DFT (PBEsol) gives diffusion of the pair of substitutional W and a vacancy on Ti sites along the (011) twin boundary in C54 TiSi2 (with a the shortest axis and c the longest) (remark: not checked against measurements) a segregation energy referenced to the identical defect in bulk TiSi$_2$ (negative values favor segregation) of -0.28 eV.